DFT results

SrGe2, (11-20) film, about 8 Å thick by GGA-PBEsol => work function 3.63 eV
Ta2NbN3 [P-62c], V substituting for Ta (6-fold site), 8.33% V by r²SCAN => lattice constant a 5.203 Å, lattice constant c 5.800 Å, mean distance from the doped site to its 6 nearest neighbours 2.141 Å, change in volume per atom -0.919 %
FeMoSi2 [P21], (001) surface, 4.7 Å film by vdW-DF-C09 (remark: doubtful: it includes the strain energy of another functional's geometry) => surface energy 2.91 J/m2
Mn2ZrSnO6 [R3] by LDA+U (remark: not the ground state) => magnetic moment 1.00 μB/atom
ordered Hf0.5Ti0.5Si [Pmn2_1], (100) surface plane, 5.5 Å slab by GGA-PBE => work function 4.00 eV
BaAgAs [P6_3/mmc], (11-20) surface plane, 9.1 Å slab by GGA-PBEsol => surface energy 0.80 J/m2
Cd5Zn5S2Te8 [P1], neutral zinc vacancy (site 5 of 5), 40-atom supercell by GGA-PBEsol => mean outward shift of the defect site's first shell of neighbours -0.203 Å, largest shift of a host atom 0.412 Å
3R-tantalum disulfide [R3m], freestanding sheet, 1L by WC => density of states within about 0.2 eV of the Fermi level 0.747 states/eV per atom